Calculated properties

clean Mo(110) surface, H2 adsorbed on a full inhibitor layer of benzenethiol (bound by PhSH → C6H5S* + ½ H2; 2.0 per nm²), slab cell with a surface area of 1.54 nm² by r2SCAN+rVV10 (remark: includes a rearrangement of the surface) => shift in the slab cell's dipole moment caused by adsorption (positive end towards vacuum counted as positive) 0.02 e Å, work function change ΔΦ on adsorption -0.03 eV, ZPE correction to E_ads 0.11 eV, adsorption entropy ΔS_ads at 250 °C and 1 bar, harmonic approximation -115 J/(mol K)
Cu2O(100) with 5.6 bridging OH/nm² standing in for copper's native oxide, carrying the product of the reaction O-H* + MoO2Br2 → O-MoO2Br* + HBr, H2 adsorbed, slab cell with a surface area of 1.43 nm² by r2SCAN+rVV10 => shift in the slab cell's dipole moment caused by adsorption (positive end towards vacuum counted as positive) 0.10 e Å, ZPE correction to E_ads 0.05 eV, adsorption entropy ΔS_ads at 250 °C and 1 bar, harmonic approximation -65 J/(mol K)
clean Cu(111) surface, H2O adsorbed on a full inhibitor layer of thiophene (bound by thiophene → C4H3S* + ½ H2; 4.7 per nm²), slab cell with a surface area of 1.48 nm² by r2SCAN+rVV10 (remark: includes a rearrangement of the surface; the reference surface relaxed to a lower form) => shift in the slab cell's dipole moment caused by adsorption (positive end towards vacuum counted as positive) -0.34 e Å, work function change ΔΦ on adsorption 0.41 eV, ZPE correction to E_ads 0.07 eV, adsorption entropy ΔS_ads at 250 °C and 1 bar, harmonic approximation -123 J/(mol K)
a-Si3N4 with 4.3 F/nm² and 4.3 NH/nm², bis(ethylcyclopentadienyl)ruthenium adsorbed, slab cell with a surface area of 1.16 nm² by r2SCAN+rVV10 (remark: crowded by its periodic images; one patch of a glass that a learned potential made; the slab has a lower form) => shift in the slab cell's dipole moment caused by adsorption (positive end towards vacuum counted as positive) 0.15 e Å, ZPE correction to E_ads 0.01 eV, adsorption entropy ΔS_ads at 250 °C and 1 bar, harmonic approximation -180 J/(mol K)
Ge(100) (2×1) reconstructed surface with every dimer atom capped by one H, bis(ethylcyclopentadienyl)ruthenium adsorbed, slab cell with a surface area of 1.28 nm² by r2SCAN+rVV10 => shift in the slab cell's dipole moment caused by adsorption (positive end towards vacuum counted as positive) 0.14 e Å, ZPE correction to E_ads 0.00 eV, adsorption entropy ΔS_ads at 250 °C and 1 bar, harmonic approximation -180 J/(mol K)
wurtzite CoO(0001) with 5.7 bridging OH per nm² (a model of cobalt's native oxide), H2O adsorbed on a full inhibitor layer of ethanol (bound by EtOH + OH* → C2H5O* + H2O; 5.7 per nm²), 1.40 nm² cell by r2SCAN+rVV10 (remark: includes a rearrangement of the surface; the reference surface relaxed to a lower form) => shift in the slab cell's dipole moment caused by adsorption (positive end towards vacuum counted as positive) -0.18 e Å, ZPE correction to E_ads 0.13 eV, adsorption entropy ΔS_ads at 250 °C and 1 bar, harmonic approximation -172 J/(mol K)
bare Ru(0001), H2O adsorbed on a full inhibitor layer of butyl(dimethylamino)dimethylsilane (bound by SiMe2(nBu)(NMe2) → SiC8H20N* + ½ H2; 1.9 per nm²), 1.57 nm² cell by r2SCAN+rVV10 => shift in the slab cell's dipole moment caused by adsorption (positive end towards vacuum counted as positive) 0.04 e Å, work function change ΔΦ on adsorption -0.05 eV, ZPE correction to E_ads 0.07 eV, adsorption entropy ΔS_ads at 250 °C and 1 bar, harmonic approximation -137 J/(mol K)
methylated amorphous SiO2 (a model of SiOCH), with 2.8 Si-CH3 and 1.4 OH per nm², N2H4 adsorbed on a full inhibitor layer of acetic acid (bound by AcOH + OH* → C2H3O2* + H2O; 0.7 per nm²), 1.45 nm² cell by r2SCAN+rVV10 (remark: one patch of a glass that a learned potential made; the slab may have a lower form) => shift in the slab cell's dipole moment caused by adsorption (positive end towards vacuum counted as positive) -0.22 e Å, ZPE correction to E_ads 0.11 eV, adsorption entropy ΔS_ads at 250 °C and 1 bar, harmonic approximation -169 J/(mol K)
disordered RuO2 layer on Ru(0001), with 3.8 OH per nm² (a model of ruthenium's native oxide), carrying the product of WF6 → WF5* + F* (with further changes of bonds), H2 adsorbed, 1.57 nm² cell by r2SCAN+rVV10 (remark: one patch of a glass that a learned potential made; the precursor's own reaction is doubtful) => shift in the slab cell's dipole moment caused by adsorption (positive end towards vacuum counted as positive) 0.00 e Å, work function change ΔΦ on adsorption 0.00 eV, ZPE correction to E_ads 0.06 eV, adsorption entropy ΔS_ads at 250 °C and 1 bar, harmonic approximation -79 J/(mol K)
θ-TaN(0001) bearing a full NH overlayer in the N sites of the following layer, MoCl5 adsorbed, slab cell with a surface area of 0.89 nm² by r2SCAN+rVV10 (remark: crowded by its periodic images; includes a change of the surface's moments; the adsorbed molecule is an ion) => shift in the slab cell's dipole moment caused by adsorption (positive end towards vacuum counted as positive) -1.38 e Å, work function change ΔΦ on adsorption 2.82 eV, ZPE correction to E_ads 0.00 eV, adsorption entropy ΔS_ads at 250 °C and 1 bar, harmonic approximation -172 J/(mol K)
amorphous InGaZnO4 with 6.9 OH per nm², bis(ethylbenzene)molybdenum adsorbed, 1.16 nm² cell by r2SCAN+rVV10 (remark: an electron probably moves on adsorption; one patch of a glass that a learned potential made; the slab has a lower form) => shift in the slab cell's dipole moment caused by adsorption (positive end towards vacuum counted as positive) 0.60 e Å, ZPE correction to E_ads 0.05 eV, adsorption entropy ΔS_ads at 250 °C and 1 bar, harmonic approximation -197 J/(mol K)
Si0.5Ge0.5(100)-2×1 surface with one chlorine atom bonded to each end of every dimer, PH3 adsorbed, slab cell with a surface area of 1.22 nm² by r2SCAN+rVV10 (remark: one random arrangement of the alloy) => shift in the slab cell's dipole moment caused by adsorption (positive end towards vacuum counted as positive) 0.00 e Å, ZPE correction to E_ads 0.02 eV
amorphous TiO2 with 4.1 OH per nm², carrying the product of O-H* + MoOCl4 → O-MoOCl3* + HCl, H2 adsorbed, 1.46 nm² cell by r2SCAN+rVV10 (remark: one patch of a glass that a learned potential made) => shift in the slab cell's dipole moment caused by adsorption (positive end towards vacuum counted as positive) 0.02 e Å, ZPE correction to E_ads 0.05 eV, adsorption entropy ΔS_ads at 250 °C and 1 bar, harmonic approximation -66 J/(mol K)
bare Co(0001), bis(2,4-dimethylpentadienyl)ruthenium adsorbed, 1.47 nm² cell by r2SCAN+rVV10 (remark: a lower, reacted state exists) => shift in the slab cell's dipole moment caused by adsorption (positive end towards vacuum counted as positive) 1.31 e Å, work function change ΔΦ on adsorption -1.61 eV, ZPE correction to E_ads -0.09 eV
bare TiC(100), MoOCl4 adsorbed, 1.21 nm² cell by r2SCAN+rVV10 => shift in the slab cell's dipole moment caused by adsorption (positive end towards vacuum counted as positive) -0.93 e Å, work function change ΔΦ on adsorption 1.44 eV, ZPE correction to E_ads 0.03 eV, adsorption entropy ΔS_ads at 250 °C and 1 bar, harmonic approximation -207 J/(mol K)
hydroxylated rutile SnO2(110), with 4.7 terminal OH and 4.7 bridging OH per nm², tricarbonyl(trimethylenemethane)ruthenium adsorbed, 1.29 nm² cell by r2SCAN+rVV10 (remark: sensitive to the slab's thickness) => shift in the slab cell's dipole moment caused by adsorption (positive end towards vacuum counted as positive) -0.02 e Å, ZPE correction to E_ads 0.02 eV, adsorption entropy ΔS_ads at 250 °C and 1 bar, harmonic approximation -171 J/(mol K)
a-HfO2 (6.7 OH/nm²), butylsilane adsorbed, slab cell with a surface area of 1.19 nm² by r2SCAN+rVV10 (remark: one patch of a glass that a learned potential made) => shift in the slab cell's dipole moment caused by adsorption (positive end towards vacuum counted as positive) 0.06 e Å, ZPE correction to E_ads 0.03 eV, adsorption entropy ΔS_ads at 250 °C and 1 bar, harmonic approximation -174 J/(mol K)
clean (111) face of CoSi2 exposing a Si-Co-Si triple layer, Mo(CO)6 adsorbed, slab cell with a surface area of 1.10 nm² by r2SCAN+rVV10 (remark: a lower, reacted state exists; includes a rearrangement of the surface; the adsorbed molecule has a nearly broken bond) => shift in the slab cell's dipole moment caused by adsorption (positive end towards vacuum counted as positive) 0.05 e Å, work function change ΔΦ on adsorption -0.14 eV, ZPE correction to E_ads 0.02 eV, adsorption entropy ΔS_ads at 250 °C and 1 bar, harmonic approximation -242 J/(mol K)
clean Ta(110) surface, (dimethylamino)trimethylsilane adsorbed, slab cell with a surface area of 1.23 nm² by r2SCAN+rVV10 => shift in the slab cell's dipole moment caused by adsorption (positive end towards vacuum counted as positive) 0.96 e Å, work function change ΔΦ on adsorption -1.42 eV, ZPE correction to E_ads 0.00 eV, adsorption entropy ΔS_ads at 250 °C and 1 bar, harmonic approximation -196 J/(mol K)
clean W(110) surface, H2O adsorbed on a full inhibitor layer of C6H6 (bound by C6H6 → C6H5* + ½ H2; 2.7 per nm²), slab cell with a surface area of 1.48 nm² by r2SCAN+rVV10 (remark: includes a rearrangement of the surface) => shift in the slab cell's dipole moment caused by adsorption (positive end towards vacuum counted as positive) 0.02 e Å, work function change ΔΦ on adsorption -0.03 eV, ZPE correction to E_ads 0.10 eV, adsorption entropy ΔS_ads at 250 °C and 1 bar, harmonic approximation -160 J/(mol K)
amorphous WO3 with 4.1 OH per nm² (a model of tungsten's native oxide), carrying the product of O-H* + Ru(dmpd)2 → O-Ru(dmpd)* + Hdmpd, H2 adsorbed, slab cell with a surface area of 1.46 nm² by r2SCAN+rVV10 (remark: one patch of a glass that a learned potential made; the precursor's own reaction is doubtful) => shift in the slab cell's dipole moment caused by adsorption (positive end towards vacuum counted as positive) 0.03 e Å, ZPE correction to E_ads 0.17 eV, adsorption entropy ΔS_ads at 250 °C and 1 bar, harmonic approximation -126 J/(mol K)
OH-terminated 4H-SiC(0001) (one OH per surface Si atom), tricarbonyl(2,3-dimethylbutadiene)ruthenium adsorbed, slab cell with a surface area of 0.98 nm² by r2SCAN+rVV10 (remark: on the hexagonally stacked one of this polytype's two terraces) => shift in the slab cell's dipole moment caused by adsorption (positive end towards vacuum counted as positive) -0.05 e Å, ZPE correction to E_ads 0.02 eV, adsorption entropy ΔS_ads at 250 °C and 1 bar, harmonic approximation -193 J/(mol K)
a-Ta2O5 (4.7 OH/nm²), (1,3-cyclohexadiene)(p-cymene)ruthenium adsorbed, slab cell with a surface area of 1.27 nm² by r2SCAN+rVV10 (remark: one patch of a glass that a learned potential made; the slab has a lower form) => shift in the slab cell's dipole moment caused by adsorption (positive end towards vacuum counted as positive) 0.01 e Å, ZPE correction to E_ads 0.06 eV, adsorption entropy ΔS_ads at 250 °C and 1 bar, harmonic approximation -214 J/(mol K)
TiN (100), bare, H2 adsorbed on a full inhibitor layer of 1,3-dimethylimidazol-2-ylidene (bound by IMe → C5H7N2* + ½ H2; 3.4 per nm²), slab cell with a surface area of 1.78 nm² by r2SCAN+rVV10 => shift in the slab cell's dipole moment caused by adsorption (positive end towards vacuum counted as positive) -0.01 e Å, work function change ΔΦ on adsorption 0.01 eV, ZPE correction to E_ads 0.05 eV, adsorption entropy ΔS_ads at 250 °C and 1 bar, harmonic approximation -75 J/(mol K)
amorphous Al2O3 with 7.2 OH per nm², carrying the product of O-H* + MoCp2H2 → O-MoH2(C5H5)* + CpH, H2 adsorbed, slab cell with a surface area of 1.11 nm² by r2SCAN+rVV10 (remark: one patch of a glass that a learned potential made; the slab has a lower form) => shift in the slab cell's dipole moment caused by adsorption (positive end towards vacuum counted as positive) -0.03 e Å, ZPE correction to E_ads 0.06 eV, adsorption entropy ΔS_ads at 250 °C and 1 bar, harmonic approximation -73 J/(mol K)
Si(100)-(2×1), with one H on each dimer atom, carrying the product of MoOF4 → MoOF4* (with new covalent bonds, with further changes of bonds), H2 adsorbed, slab cell with a surface area of 1.18 nm² by r2SCAN+rVV10 (remark: the precursor's own reaction is doubtful) => shift in the slab cell's dipole moment caused by adsorption (positive end towards vacuum counted as positive) 0.40 e Å, ZPE correction to E_ads 0.11 eV, adsorption entropy ΔS_ads at 250 °C and 1 bar, harmonic approximation -92 J/(mol K)
Mo native oxide, modeled as a-MoO3 with 4.1 OH/nm², H2O adsorbed on a full inhibitor layer of 3-hexyne (bound by hexyne + H* → C6H11*; 2.7 per nm²), slab cell with a surface area of 1.46 nm² by r2SCAN+rVV10 (remark: one patch of a glass that a learned potential made) => shift in the slab cell's dipole moment caused by adsorption (positive end towards vacuum counted as positive) 0.06 e Å, ZPE correction to E_ads 0.12 eV, adsorption entropy ΔS_ads at 250 °C and 1 bar, harmonic approximation -154 J/(mol K)
hydroxyl-covered hexagonal La2O3(0001) (OH coverage 10.0 nm⁻²), MoF6 adsorbed, slab cell with a surface area of 1.20 nm² by r2SCAN+rVV10 (remark: includes a surface proton's move; the slab has a lower form; the surface has many forms, and lower ones may exist) => shift in the slab cell's dipole moment caused by adsorption (positive end towards vacuum counted as positive) -0.95 e Å, ZPE correction to E_ads 0.12 eV, adsorption entropy ΔS_ads at 250 °C and 1 bar, harmonic approximation -208 J/(mol K)
AlN(0001), with NH2 on three in four of the top Al atoms and NH3 on the rest, carrying the product of N-H* + MoO2(acac)2 → N-MoO(OH)(acac)2*, H2 adsorbed, slab cell with a surface area of 1.00 nm² by r2SCAN+rVV10 (remark: the polar slab has an unscreened field; the precursor's own reaction is doubtful; the reference surface relaxed to a lower form) => shift in the slab cell's dipole moment caused by adsorption (positive end towards vacuum counted as positive) 0.00 e Å, ZPE correction to E_ads 0.07 eV, adsorption entropy ΔS_ads at 250 °C and 1 bar, harmonic approximation -83 J/(mol K)